{"compound": "Cs2SeF2Cl4", "space_group": "I4/mmm", "method": "GGA-PBEsol", "heat of formation [eV/atom]": -1.60}